Calculated properties

## a-SiO2 (4.1 OH/nm²), Mo(C6H6)2 adsorbed on a full inhibitor layer of acetic acid (bound by AcOH + OH* → C2H3O2* + H2O; 3.4 per nm²), 1.45 nm² periodic slab model
rev-vdW-DF2//r²SCAN+rVV10 results
remark: not checked against measurements; a structure isn't fully relaxed; one patch of a glass that a learned potential made; the slab has a lower form
molecular adsorption energy (negative if bound): -0.63 eV